Simulation summary

α-cristobalite SiO2(101) terminated by 4.9 non-geminal single silanol groups per nm², reaction O-Hf(NEtMe)3* + H → O-Hf(NEtMe)2(NMeCHMe)* + H2 (hydrogen abstraction by a radical; following O-H* + Hf(NEtMe)4 → O-Hf(NEtMe)3* + HNEtMe; the grafted Hf is bonded to one O and one OH of the surface), A = 1.63 nm² per surface cell / r²SCAN+rVV10 / ZPE correction to the adsorption energy of the unreacted adsorbed state 0.01 eV / ZPE contribution to the overall reaction energy, with reactants and products both at infinite separation -0.10 eV
H-terminated Si(100)-(2×1), one H per dimer atom, etch step (*Si)2SiF2 + HCl(g) → (*Si)SiClF2 + *SiH (HCl breaking the Si-Si back bond; once the site has reacted with 1 HF), surface area of 1.18 nm² per cell / r²SCAN+rVV10 / ZPE correction to the adsorption energy before reaction 0.04 eV / zero-point contribution to the reaction energy, referenced to the separated reactants and taken to the product 0.07 eV